| Compound | Space group | Case | Functional | Longest Fe bond length in the first coordination shell [Å] | Volumetric strain [%] |
|---|---|---|---|---|---|
| MnP-type FeAs | Pnma | at 5 GPa | DFT (PBE) | 2.468 | -3.225 |
| Fe<sub>5</sub>Pt<sub>2</sub>Ni<sub>3</sub> | P2/m, monoclinic | under 12 GPa | DFT (PBEsol) | 2.649 | -4.728 |